Calculated properties

DFT (PBEsol) run on hexagonal MoVP2 (P6_3/mmc) finished: bulk modulus = 213 GPa